Simulation summary

transition-state theory on optB88-vdW//r2SCAN+rVV10 (no better than guessing on published processes) gives the initial uptake of PCl3 with no inhibitor on Si(100) (bare, buckled dimers, p(2×2)) vs. SiO2 (amorphous, 4.1 OH nm⁻²) (precursor at 10 Pa) (remark: r2SCAN+rVV10 missed its lab check on sticking probabilities; first steps on ideal surfaces, not a film's selectivity; one patch of a glass that a learned potential made; the slab has a lower form; this approach missed its lab check on selectivity; uptake on bare Si may be too high) a number of orders of magnitude by which the uptake rate on bare Si exceeds that on SiO2 at 400 °C of 8.8, a number of orders of magnitude by which the uptake rate on bare Si exceeds that on SiO2 at 500 °C of 8.1 and a number of orders of magnitude by which the uptake rate on bare Si exceeds that on SiO2 at 600 °C of 7.5.